First-principles data

Task: estimate the DFT (r2SCAN) result for Br trapped at a vacancy in Ru (P63/mmc) (Br next to 12 Ru).
Answer: shortest bromine-ruthenium distance 2.52 Å and distance from Br to the nearest ideal Ru lattice site (vacant) 0.26 Å